## BaTeI in Immm, No. 71
r2SCAN results
a-axis length: 4.909 Å
cell length b: 6.710 Å
unit cell dimension c: 16.30 Å
theoretical density: 4.847 g/cm3
mean distance to the closest neighbouring atom: 3.275 Å